{"formula": "isolated Zn adatom at the A-type step (square microfacet) of Ru(0001)", "xc": "transition-state theory on r2SCAN+rVV10 with PBEsol's prefactor", "remark": "this method missed its lab check on barriers; the program warned about an electronic state; the slab's magnetism may be an artefact", "k_hop,down per path (T = 25 °C) [s⁻¹]": 2.4e+08, "k_hop,down per path (T = 100 °C) [s⁻¹]": 1.4e+09, "k_hop,down per path (T = 250 °C) [s⁻¹]": 1.1e+10, "k_hop,down per path (T = 400 °C) [s⁻¹]": 3.5e+10}
{"formula": "fluorinated rutile SnO2(110) slab with 9.3 surface F per nm²", "case": "ligand transfer F* + Hacac → acac* + HF, which hands acac to a top Sn atom (originally bonded to 5 O and 1 F), surface area of 1.29 nm² per cell", "xc": "r2SCAN+rVV10", "remark": "not checked against measurements; sensitive to the slab's thickness", "E_rxn for the most stable form of the surface found, isolated reactants to isolated products [eV]": 0.04}
{"formula": "a bilayer of BiTeI (Te-Bi-I from the bottom) in AbC AcB stacking", "case": "sites lettered from the bottom, anions in capitals", "xc": "optB86b-vdW", "remark": "not checked against measurements; sensitive to the choice of valence shells", "vdW gap d_vdW (atomic plane to atomic plane) [Å]": 3.226}
{"formula": "hydroxylated (001)-oriented monoclinic ZrO2 surface with 7.5 × 10¹⁴ bridging OH/cm²", "case": "band of the O-H stretch of hydrogen-bonded OH bonded to two Zr (one mode per cell) at the reacting site after the step O-H* + HfCl4 → O-HfCl3* + HCl, in-plane cell area of 1.1 nm²", "xc": "rev-vdW-DF2", "remark": "the product may have lower forms", "average interatomic distance in the bonds that stretch [Å]": 1.006}
{"formula": "zirconium disilicide (ZrSi2)", "sg": "Cmcm", "case": "vanadium diffusion via vacancies, Zr-site substitution with a V_Zr partner, c < a < b setting, rich conditions bounded by elemental references or zero vacancy formation energy, other phases neglected", "xc": "RPBE on r2SCAN geometries", "remark": "the same calculation in r2SCAN missed its lab check; an upper bound; diffusion in real samples may be far faster", "activation energy of diffusion with equilibrium vacancies, Zr-rich [eV]": 7.07, "activation energy of diffusion with equilibrium vacancies, Si-rich [eV]": 5.41}
{"formula": "bare Co(0001) surface", "case": "reaction Ti(NMe2)3* → Ti(NMe2)2* + NMe2* (further dissociation; following Ti(NMe2)4 → Ti(NMe2)3* + NMe2*; the grafted Ti is bonded to three Co of the surface), A = 0.84 nm² per surface cell", "xc": "rev-vdW-DF2//r2SCAN+rVV10", "remark": "not checked against measurements", "activation energy [eV]": 1.25, "ΔE‡_rev [eV]": 0.21}
{"formula": "SiHCl3 on Ni/Si-terminated NiSi(111) at an initial Ni adatom coverage of 7.8 × 10¹⁴ cm⁻²", "case": "in-plane cell area 1.16 nm²", "xc": "rev-vdW-DF2", "remark": "an adsorbed state may be short-lived; it may split as it lands", "d_min(Cl–Ni), adsorbate Cl to surface Ni [Å]": 2.37, "d_min(Si–Ni), adsorbate Si to surface Ni [Å]": 2.14, "d_min(H–Ni), adsorbate H to surface Ni [Å]": 1.56, "maximum Cl-Si bond length within the adsorbate [Å]": 2.21, "silicon–hydrogen bond length in the adsorbate [Å]": 1.81}
{"formula": "Mo(110), with half a layer of O in threefold hollows (2×1)", "case": "Si atom (in SiH3; bonded to 3 H, and to O of the surface) of the adsorbed product of the step SiH3(NiPr2) → SiH3* + NiPr2*, coverage 0.89 per nm²", "xc": "r2SCAN ΔSCF on r2SCAN+rVV10 geometries", "remark": "its lab check passed, but had no case like this; the product may have lower forms", "Si 2p3/2 BE (vs. EF, one-point calibration to experiment) [eV]": 101.41}
{"formula": "single N atom on pristine α-Al2O3(0001)", "xc": "transition-state theory on r2SCAN+rVV10", "remark": "this method missed its lab check on barriers; the search for paths was incomplete; assumes that the spin changes freely along the path; the prefactor is assumed, and may be tenfold off", "single-path hopping rate in the most favorable direction at 25 °C [s⁻¹]": 0.0090, "single-path hopping rate in the most favorable direction at 100 °C [s⁻¹]": 11, "single-path hopping rate in the most favorable direction at 250 °C [s⁻¹]": 38000, "single-path hopping rate in the most favorable direction at 400 °C [s⁻¹]": 3.7e+06}
{"formula": "In-Ga-Zn oxide (amorphous, 2:3:1 metal atomic ratio)", "case": "13 O atoms (those within 4 Å of the defect) at an O vacancy (charge 0; the missing O was bonded to 3 In; nearest metals In at 1.8 Å, In at 2.0 Å, In at 2.5 Å, Zn at 3.4 Å and Ga at 3.5 Å)", "xc": "r²SCAN", "remark": "not checked against measurements; a learned potential made the glass", "average initial-state O 1s core-level binding energy shift relative to the same atoms in the defect-free structure [eV]": 0.06}
{"formula": "clean anatase TiO2(101) surface", "case": "ordered monolayer of the sulfonic acid C10H5F17O3S (R-SO3H → RSO3* + H*, R = 1H,1H,2H,2H-perfluorodecyl, H* on a surface anion), 3.45 × 10¹⁴ molecules/cm², 2 per cell", "xc": "rev-vdW-DF2", "remark": "this kind of calculation missed its lab check; such changes were mostly too negative", "Φ_coated − Φ_uncoated (step in E_vac at zero band bending) [eV]": 0.52}
{"formula": "O interstitial near the interface of SiO2 and Si0.5Ge0.5(001) strained to Si", "case": "1.0 Å into the Si0.5Ge0.5 from interface 2, bonded to 2 Si at charge 0", "xc": "HSE06", "remark": "one site in one model; shallow levels aren't counted", "defect charge q stable over the whole Si0.5Ge0.5 bandgap [e]": 0.00}